First-principles data

crystal	system	functional	remark	distance from Cr to As (the 4 nearest As) [Å]
gallium arsenide (GaAs)	Cr_Ga, neutral, 3 unpaired electrons	HSE	rough, as its electronic state depends on the k-points	2.47